Within HSE06, Cl on C's site in C (Fd-3m) (charge +2, 1 unpaired electron) (remark: from a small supercell, whose images affect the defect strongly; the force constants are rough) is found to have an on-site force constant of Cl along the softest direction of 28.2 eV/Å², an on-site force constant of Cl along the intermediate principal axis of 33.6 eV/Å² and a maximum principal value of the onsite force-constant tensor Φii of the chlorine atom of 33.6 eV/Å². A Cl-for-C substitution in 4H-SiC (4H polytype, hexagonal (h) C site, charge +3) was studied in HSE06 (remark: from a small supercell, whose images affect the defect strongly), where its on-site force constant of Cl along the softest direction equals 11.0 eV/Å², its on-site force constant of Cl along the intermediate principal axis equals 11.2 eV/Å² and its maximum principal value of the onsite force-constant tensor Φii of the chlorine atom equals 11.2 eV/Å². Within r2SCAN, Cl on P's site in zinc-blende InP (F-43m) (charge +2) is found to have a Cl self-force constant (same in all directions) of 1.9 eV/Å². Within r2SCAN, Cl on N's site in BN (F-43m) (charge +1, 1 unpaired electron) is found to have an on-site force constant of Cl along the softest direction of 23.8 eV/Å², an on-site force constant of Cl along the intermediate principal axis of 29.0 eV/Å² and a maximum principal value of the onsite force-constant tensor Φii of the chlorine atom of 29.0 eV/Å². A Cl-for-As substitution in zinc-blende GaAs (charge +2) was studied in r2SCAN (remark: rough, as a distortion around the defect is nearly unstable), where its Cl self-force constant (same in all directions) equals 1.7 eV/Å².